MGGAC predicts that the (100) surface plane of tetragonal calcium palladium platinum germanide CaPdPtGe2 (I-4m2) (8.6 Å thick) has a calculated band gap of 0.00 eV.
PBEsol gives Cd substituting for Al (6-fold site) in Ba3Mg2Al7 (R-3m) (1 in 28) a density of states within about 0.4 eV of the Fermi level of 0.472 states/eV per atom.
optB88-vdW gives Cl incorporated on the Se sublattice (Cl_Se) (site 2 of 4) in monoclinic hafnium zirconium tin selenide Hf2ZrSnSe8 (P2/m) (site fraction 1/16) (remark: doubtful: it includes the strain energy of another functional's geometry) a substitution energy of -1.56 eV.
r²SCAN gives the (100) surface plane of tetragonal zirconium tantalum carbide ZrTaC2 (P4/nmm) (8.0 Å thick) a work function of 3.42 eV.
HSE06 gives Y substituting for La in BaLa2ZnS5 (I4/mcm) (1 in 8) a substitution energy of 0.52 eV.
LDA gives a (111) slab of manganese antimonide Mn3Sb (slab thickness of about 9 Å) a net moment of 1.43 μB/atom.
PBEsol gives the neutral Mo vacancy (V_Mo) (site 1 of 4) in triclinic molybdenum trioxide (P1) (32-atom supercell) a calculated gap between filled and empty levels of 0.874 eV.
HSE06 predicts that the (010) surface plane of monoclinic intermetallic TiAl5 (C2/m) (8.5 Å thick) (remark: doubtful: it includes the strain energy of another functional's geometry) has a surface energy of 0.86 J/m2.
optB88-vdW gives Pd incorporated on the Mn sublattice (Pd_Mn) (next to 6 Al and 6 Mn) in rhombohedral Mn5Al8 (site fraction 1/10) a density of states within about 0.4 eV of the Fermi level of 0.743 states/eV per atom, a spin polarisation near the Fermi level of -15.01 %, a net spin moment of the cell of 19.63 μB and a largest spin moment on one atom of 2.718 μB.
r2SCAN+rVV10 gives In substituting for Mo (site 2 of 2) in TaMo3Se6Te2 (P-6m2) (16.7% In) a lattice constant a of 3.426 Å, a lattice constant c of 26.80 Å, a mean distance from the doped site to its 6 nearest neighbours of 2.698 Å and a change in volume per atom of 3.128 %.
HSE06 predicts that the neutral Ga vacancy (V_Ga) in monoclinic hafnium gallium carbide Hf5Ga2C3 (C2/m) (30-atom supercell) has a density of states within about 0.4 eV of the Fermi level of 0.272 states/eV per atom.
PBEsol gives the (10-10) surface plane of trigonal cobalt aluminum silicide Co2AlSi2 (P-3m1) (10.1 Å thick) a work function of 4.83 eV.
HSE06 predicts that monoclinic FrAgSnCl4F2 (C2) has a calculated band gap of 3.94 eV.
r²SCAN gives In2Ga2Al3N7 (Cm) a lattice constant a of 23.19 Å, a lattice constant b of 3.227 Å and a lattice constant c of 4.584 Å.
HSE12 gives an isolated sheet of monoclinic ScGe2Sb3Te8 (Cm) (1L) a calculated band gap of 0.30 eV.
r²SCAN gives the (010) surface plane of monoclinic platinum nickel silver oxide PtNi2Ag3O6 (C2/m) (4.5 Å thick) a mean distance to the nearest neighbour of 1.954 Å, a distance between the film's outermost nuclei of 2.895 Å and a shortest distance between two atoms of 1.882 Å.